DFT results

r²SCAN gives Al2GaIn2N5 [R3m] a calculated Eg^dir of 1.204 eV.
LDA gives PtPd2MnO6 [Cmmm] a net spin moment of 0.42 μ_B/atom.
rigid-ion Morse (force field) gives Ca3SiO5 [P-43m] a G_VRH of 34.82 GPa, a polycrystalline Young's modulus (Hill) of 93.64 GPa, an elastic constant C11 of 126.3 GPa, an elastic constant C12 of 87.61 GPa, an elastic constant C44 of 51.59 GPa and a Poisson's ratio (Hill) of 0.345. When Ca3SiO5 (phase not stated) is measured, the Young's modulus is 135 GPa.
GGA-PBEsol gives In3AuCa2 [Cm] a cell volume per atom of 24.8 Å^3/atom.
PET-MAD-S 1.6+D3(BJ) (machine-learned potential) predicts that AsSeCl [P3m1] (under 3 GPa pressure) has a lowest zone-centre optic mode frequency (negative when imaginary) of 114.7 cm⁻¹.
r2SCAN+SOC predicts that Al2ZnMg3Ba4 [Cm] has a DOS within ~0.4 eV of EF of 0.696 states/eV per atom and an E_mix (ref. Ba2Zn2Al and Ba2Mg2Al, both Immm) of 12.69 meV atom⁻¹.
GGA-PBEsol gives SrBaK2I6 [C2/m] a cell volume per atom of 44.1 Å^3/atom.
HSE06 predicts that TlGaMgSe2Te2 [C2] ([001], [010] shear strain component = +4.5%) has a lowest zone-centre optic mode frequency (negative when imaginary) of 52.39 cm⁻¹.
PET-OMat-S (machine-learned potential) predicts that AlGaSSe2 [Cc] has a cell volume per atom of 25.1 Å^3/atom.
PET-MAD-S 1.6 (machine-learned potential) predicts that Rh6AsP3 [Fmm2] has a cell volume per atom of 14.3 Å^3/atom.
r²SCAN gives NiEuGe3 [I4mm] a lowest zone-centre optic mode frequency (negative when imaginary) of 95.37 cm⁻¹.
GGA-PBEsol predicts that In2ZnPt [P63/mmc] has an E_form of -0.23 eV per atom.
PET-OMAD-S (machine-learned potential) predicts that TiSe [P63/mmc] (-0.5% [0001] uniaxial strain) (remark: without LO-TO splitting) has a top zone-centre optical mode of 285 cm⁻¹.
GGA-PBEsol gives Al2InN3 [I-4m2] (+3% [110] uniaxial strain) a lowest zone-centre optic mode frequency (negative when imaginary) of 159.5 cm⁻¹, a lattice thermal conductivity (κxx + κyy + κzz)/3 at 300 K of 82.96 W/(m·K), an in-plane (⊥ c) lattice thermal conductivity at 300 K of 100.9 W/(m·K) and an orientation-averaged phonon thermal conductivity at 300 K for isotopically pure material of 83.44 W/(m·K).
PET-MAD-S 1.6+D3(BJ) (machine-learned potential) gives KAsTe2 [R3m] an elastic constant C44 of 20.58 GPa, a Poisson's ratio (Hill) of 0.277, a longitudinal acoustic velocity (polycrystalline average) of 3.396 km s⁻¹, a transverse elastic wave velocity in the polycrystal of 1.885 km s⁻¹ and a θD from elastic constants of 197.8 K.
GGA-PBEsol gives Zn5S2SeTe2 [C2/m] an E_form of -0.35 eV per atom.
HSE06+D3(BJ) predicts that VNbTa2S8 [Pmm2] has a net spin moment of 0.16 μ_B/atom.
GGA-PBEsol predicts that Sn2Ag4SeS3Te2 [P1] has a G_VRH of 13.19 GPa, a polycrystalline Young's modulus (Hill) of 36.49 GPa, an ω_max(Γ) of the simulation cell of 334.5 cm⁻¹, an E_mix (ref. Ag2SnSe2Te and Ag2SnS2Te, both Cmc21) of -0.236 meV atom⁻¹, a Poisson's ratio (Hill) of 0.383 and a longitudinal acoustic velocity (polycrystalline average) of 3.500 km s⁻¹.
optB88-vdW predicts that Zn4SrSi3 [P4/mmm] has an E_form of -0.22 eV per atom.
GGA-PBEsol predicts that Ti5ZrO3 [P31m] has a cell volume per atom of 12.6 Å^3/atom.
M06-SX predicts that VLa2CdO6 [R-3] (keeping the MgLa2VO6 lattice) has a net spin moment of 0.10 μ_B/atom.
GGA-PBEsol predicts that Ta3Nb3C4 [Amm2] has a bulk modulus of 291 GPa.
SevenNet-0 (machine-learned potential) predicts that Li2GeSe2Te [Imm2] (-1.5% biaxial strain in the (001) plane) has a strain energy per atom of 1.011 meV atom⁻¹ and an average in-plane normal stress (+ tensile, − compressive) of -0.411 GPa.
r²SCAN gives CsRbAu2Cl2F4 [Cm] a calculated Eg^dir of 1.563 eV.